{"formula": "tetragonal VNiIrGa", "sg": "I-4m2", "xc": "r²SCAN", "local magnetic moment on V [μB]": 0.62, "local magnetic moment on Ni [μB]": 0.37}
{"formula": "orthorhombic Hf5NbMn6", "sg": "Immm", "xc": "r²SCAN", "local magnetic moment on Nb [μB]": -1.00}
{"formula": "K2U2ZrSe6", "sg": "C2/m", "xc": "r2SCAN+rVV10", "local magnetic moment on U [μB]": 2.51, "local magnetic moment on Zr [μB]": 0.25}
{"formula": "tetragonal SrNiRuP2", "sg": "I-4m2", "xc": "r²SCAN", "local magnetic moment on Ni [μB]": 0.28, "local magnetic moment on Ru [μB]": 0.19}
{"formula": "CuCo5Se8", "sg": "F-43m", "xc": "r²SCAN", "local magnetic moment on Cu [μB]": -0.04}
{"formula": "orthorhombic CaLaSi2", "sg": "Pmc2_1", "xc": "r²SCAN", "local magnetic moment on Ca [μB]": 0.05, "local magnetic moment on La [μB]": 0.10}
{"formula": "monoclinic Sr2CoRhO6", "sg": "C2/m", "xc": "r2SCAN+U", "local magnetic moment on Co [μB]": 2.90, "local magnetic moment on Rh [μB]": 1.04}
{"formula": "monoclinic Ti2Ni9Ir", "sg": "C2/m", "xc": "r²SCAN", "local magnetic moment on Ti [μB]": -0.14, "local magnetic moment on Ir [μB]": 0.17}